Simulation summary

europium iron silicide (EuFe<sub>2</sub>Si<sub>2</sub>) (space group I4/mmm, tetragonal), (101) facet, 10.9 Å film by HSE06 hybrid DFT => net magnetic moment μ 2.26 μB per atom
hafnium vanadium arsenide (Hf<sub>6</sub>VAs<sub>2</sub>) (space group P31m, trigonal) by r2SCAN+SOC => density of states N(E) averaged over approximately E<sub>F</sub> ± 0.4 eV 0.710 states/eV per atom